Compound & Symmetry & System & Method & Remark & Result \\
\hline
Mn3Ge5 & P-4n2 & dilute limit of Ni doping & r2SCAN & - & solution energy of Ni -0.33 eV; solution energy of Ni at the solubility limit 0.36 eV; V(cell with one Ni solute) − V(pristine cell) -3.3 Å3 \\
Sr7Zr8Sn(BO3)16 & R-3 & - & r2SCAN0 & - & atomic volume 12.1 A^3/atom \\
Mg6Cu2In & Immm & - & LDA & - & bulk modulus 54 GPa \\
8H-silicon carbide & P63mc & niobium substitutional on silicon & the study of a defect in HSE06 (with r2SCAN's lattice and size correction) & - & deepest defect level from the nearest band edge (HSE06) 0.50 eV; ionisation energy of the Nb donor (E_CBM − E_D) from HSE06 0.50 eV \\
Y3BiS6 & P21/m & fluorine substitutional on sulfur & r2SCAN, against HSE06's band edges & - & depth of the donor charge transition level from the CBM 0.21 eV; defect acceptor level above the valence band edge 2.45 eV; depth ΔE of the deepest defect level from the closer of E_c and E_v 0.21 eV \\
Cu2MgIn2S5 & I-42d & - & r2SCAN+rVV10 & - & bulk modulus 73 GPa \\
bismuth vanadate (BiVO4) & Pbcn & - & DD-r2SCANH with spin-orbit coupling & - & calculated E_gap 3.91 eV \\
Cu4CdZnSn2S8 & P-42m & - & HSE06 & - & calculated E_gap with SO coupling 1.16 eV \\
Sc12Ni6Al & Im-3 & - & r2SCAN+rVV10 & - & bulk modulus 84 GPa \\
Cs12Pb11CuBr24Cl12 & P-1 & - & HSEsol & - & atomic volume 35.8 A^3/atom \\
HeTi4Ni6Si2 & Cm & non-spin-polarized & r2SCAN & - & formation enthalpy -0.32 eV atom⁻¹ \\
Y5Te4Se & I4/m & (310) surface & r2SCAN+rVV10 & - & electron work function 2.75 eV \\
MnFeCo2 & Fm-3m & - & r2SCAN & - & net magnetization 2.27 μB/atom \\
TaNi9Sb2 & P4/mmm & - & r2SCAN & - & atomic volume 12.4 A^3/atom \\
Hf7TiSn8F48 & Fm-3m & - & r2SCAN0 & - & calculated E_gap 5.25 eV \\
RhZn15Sn16Sb32 & P-4 & - & HSEsol & - & atomic volume 30.7 A^3/atom \\
LiNi2Sn & Fm-3m & (111) slab, non-spin-polarized & r2SCAN & - & electron work function 3.06 eV \\
Ba3SrRu2O9 & C2/c & - & r2SCAN & - & formation enthalpy -2.32 eV atom⁻¹ \\
Pb2Pa2O7 & Cmmm & - & an optimally tuned hybrid with spin-orbit coupling & - & calculated E_gap 3.37 eV \\
Ti4MoCo & Cmmm & - & PBEsol & - & net magnetization 0.00 μB/atom \\
Sr3In2(AsO4)4 & P21/c & - & HSE06 & - & calculated E_g^dir 4.95 eV; calculated E_gap with SO coupling 4.95 eV; density ρ 4.87 g/cm^3; energy above the lowest-energy combination of other phases -14 meV/atom \\
CuHg2GaSe4 & I-42m & - & r2SCAN+rVV10 & - & elongation of the equilibrium crystal shape 1; flatness of the equilibrium crystal shape 1.1; Wulff area ratio A_{hkl}/A_total for the dominant form 43 %; area-weighted mean surface energy from the Wulff construction 0.404 J/m^2; formation energy of a 5 nm nanoparticle -0.301 eV atom⁻¹; particle sphericity from the Wulff construction 0.93 \\
Ruddlesden-Popper Sr3Cr2O7 & I4/mmm & - & r2SCAN & - & maximum magnetic moment on an individual atom 1.59 μB; J_s 0.00 T; spin polarization ratio at the Fermi energy (absolute value) 0.00 % \\
ordered Hg0.25Cd0.75S & P-43m & interstitial hydrogen atom & the study of a defect in HSE06 (with r2SCAN+rVV10's lattice and size correction) & - & E_f(H_i⁺, E_F = E_VBM) from HSE06 referenced to H2(g) 0.00 eV \\
Hg2ZnSe3 & Cc & interstitial Al & r2SCAN+rVV10 & - & single-Al insertion potential -0.14 V; effective volume of one added aluminum atom 23.9 Å3; change in total magnetic moment of the cell on adding one Al atom 0.00 μB \\
nickeline (nickel arsenide) & - & (10-12) slab, non-spin-polarized & r2SCAN+rVV10 & - & surface energy γ 1.24 J/m^2 \\
Y6Rh2C & P21/c & (10-2) slab & r2SCAN & on (10−2), next to Rh and Y & E_FS(H2 dissociation, adjacent fragments, r²SCAN) -1.78 eV \\
Ni8ZnSi2 & C2/m & (010) slab, non-spin-polarized & r2SCAN & - & surface energy γ 2.20 J/m^2 \\
CsTe4Se2 & P1 & - & G0W0@r2SCAN (with r2SCAN's spin-orbit coupling added) & - & calculated smallest direct gap from G0W0 with spin-orbit coupling 1.40 eV; lowest direct bandgap relative to the fundamental bandgap (one-shot GW with spin-orbit interaction) 0.16 eV \\
La2Rh3Ga9 & C2/c & - & r2SCAN & - & bulk modulus 116 GPa \\
Ba2SrSc2O6 & I4/mmm & neutral oxygen monovacancy & r2SCAN & - & total magnetic moment difference (cell with one vacancy minus perfect cell) 0.00 μB \\
Y5Mo2O12 & C2/m & - & r2SCAN & - & bulk modulus 171 GPa \\